First-principles data

Compound; Space group; Case; lab value; Functional; Remark; Result
Mg1 S4 Sn1 Tl2; I-42m; substitutional Bi on the Sn site, site fraction 1/4; -; HSE06; -; "cell parameter a 7.952 Å; c lattice constant 6.634 Å; doped-site bond distance d_avg, averaged over the 4 nearest neighbours 2.580 Å; volume change per atom 0.871 %"
Ti2CoCu2; I4/mmm; -; -; r2SCAN; -; "cell parameter a 3.070 Å; c lattice constant 13.85 Å; calculated density 7.167 g cm⁻³; mean distance to the closest neighbouring atom 2.548 Å; average bond length from Ti to its 14 closest atoms 2.752 Å"
Ag2 Mg1 Se4 Sn1; I-42m; substitutional Bi on the Sn site, site fraction 1/4; -; r2SCAN; -; "cell parameter a 5.969 Å; c lattice constant 12.46 Å; doped-site bond distance d_avg, averaged over the 4 nearest neighbours 2.748 Å; volume change per atom 1.130 %"
Al3 As6 Ga1 In2; P3m1; -; -; r2SCAN; -; "cell parameter a 4.113 Å; c lattice constant 20.18 Å"
La2 O3; R-3c; substitutional N on the O site, site fraction 1/18; -; HSE06; -; "cell parameter a 6.237 Å; c lattice constant 15.76 Å; doped-site bond distance d_avg, averaged over the 4 nearest neighbours 2.518 Å; volume change per atom 0.641 %"
L12 TiPt3; Pm-3m; Ag substituting for Ti, 1 in 8; -; r2SCAN; -; "cell parameter a 3.924 Å; doped-site bond distance d_avg, averaged over the 12 nearest neighbours 2.832 Å; volume change per atom 0.265 %"
Pd1 Sc2; Fd-3m; substitutional Ag on the Pd site, site fraction 1/8; -; r2SCAN; -; "cell parameter a 12.49 Å; doped-site bond distance d_avg, averaged over the 12 nearest neighbours 3.018 Å; volume change per atom 1.114 %"
Ag2 Ba1 S1 Si1 Te3; Cm; substitutional Sb on the Si site, site fraction 1/4; -; r2SCAN; -; "cell parameter a 9.158 Å; b 10.54 Å; c lattice constant 6.863 Å; average distance from the impurity site to its closest neighbour 2.525 Å; volume change per atom 1.570 %"
Hf1 N7 Ti1 Zr5; Cm; substitutional P on the N site (site 2 of 7), site fraction 1/21; -; r2SCAN; -; "cell parameter a 5.603 Å; b 3.235 Å; c lattice constant 18.54 Å; doped-site bond distance d_avg, averaged over the 6 nearest neighbours 2.454 Å; volume change per atom 2.607 %"
Mn3 Mo1 Ti2; -; thin (110)-oriented layer, approximately 8 Å thick; -; PBEsol; -; "cell parameter a 4.162 Å; b 8.834 Å; mean distance to the closest neighbouring atom 2.491 Å; thickness between the outermost atoms 6.336 Å"
Fe1 Ir1 Ru1 Si1; F-43m; -; -; PBEsol; -; cell parameter a 5.874 Å
O4 Sr1 W1; C2/c; -; -; r2SCAN; -; "cell parameter a 7.698 Å; b 11.94 Å; c lattice constant 5.443 Å"
RuIrCu2Al8; C222; Ga substituting for Al (next to 11 Al, 2 Cu, 1 Ir and 1 Ru), 1 in 24; -; r2SCAN; -; "cell parameter a 5.015 Å; b 8.424 Å; c lattice constant 8.577 Å; doped-site bond distance d_avg, averaged over the 15 nearest neighbours 2.965 Å; volume change per atom 0.083 %"
Hf2 In1 V1; P4/mmm; substitutional Sn on the vanadium site, site fraction 1/8; -; r2SCAN; -; "cell parameter a 3.402 Å; c lattice constant 6.932 Å; doped-site bond distance d_avg, averaged over the 8 nearest neighbours 2.943 Å; volume change per atom 1.937 %"
As1 La2 Se1; R-3m; -; -; r2SCAN; -; "cell parameter a 4.349 Å; c lattice constant 21.33 Å"
Al1 As2 B4 P3; Imm2; -; -; r2SCAN; -; "cell parameter a 3.383 Å; b 17.09 Å; c lattice constant 4.869 Å; calculated density 3.691 g cm⁻³; mean distance to the closest neighbouring atom 2.024 Å; average bond length from P to its 2 closest atoms 1.988 Å"
SnGe4C; I-4m2; -; -; r2SCAN; -; "cell parameter a 3.845 Å; c lattice constant 16.73 Å; calculated density 5.657 g cm⁻³; mean distance to the closest neighbouring atom 2.323 Å; minimum interatomic distance excluding H atoms 2.187 Å"
Al3 Co3 Si1; R-3m; substitutional Ga on the Si site, site fraction 1/4; -; PBEsol; -; "cell parameter a 7.841 Å; c lattice constant 4.901 Å; doped-site bond distance d_avg, averaged over the 6 nearest neighbours 2.464 Å; volume change per atom 0.826 %"
A15 Cr3Rh; -; substitutional Y on the Cr site, site fraction 1/24; -; r2SCAN; doubtful; "cell parameter a 4.827 Å; doped-site bond distance d_avg, averaged over the 14 nearest neighbours 2.928 Å; volume change per atom 16.02 %"
CoPdGe4; R-3m; Ir substituting for Co, 1 in 4; -; r2SCAN; -; "cell parameter a 4.080 Å; c lattice constant 20.76 Å; doped-site bond distance d_avg, averaged over the 8 nearest neighbours 2.547 Å; volume change per atom 1.977 %"
Co2 Ga1 Ge2; P-3m1; -; -; r2SCAN; -; "cell parameter a 4.054 Å; c lattice constant 4.718 Å; calculated density 8.232 g cm⁻³; mean distance to the closest neighbouring atom 2.375 Å; smallest interatomic separation 2.357 Å"
Pd; R-3m; -; Pd (Fm-3m): density 12.03 g/cm³ (293 K); r2SCAN; -; "cell parameter a 2.749 Å; c lattice constant 20.56 Å; calculated density 11.81 g cm⁻³; mean distance to the closest neighbouring atom 2.749 Å; smallest interatomic separation 2.749 Å"
Fe1 Li1 O4 Si1; Pc; substitutional Ni on the Li site, site fraction 1/4; -; r2SCAN; -; "cell parameter a 4.965 Å; b 5.473 Å; c lattice constant 7.847 Å; doped-site bond distance d_avg, averaged over the 4 nearest neighbours 1.994 Å; volume change per atom 0.022 %"
Ca1 I2; R-3m; substitutional Se on the I site, site fraction 1/24; -; r2SCAN+D3(BJ); -; "cell parameter a 4.486 Å; c lattice constant 20.94 Å; doped-site bond distance d_avg, averaged over the 3 nearest neighbours 2.900 Å; volume change per atom -0.419 %"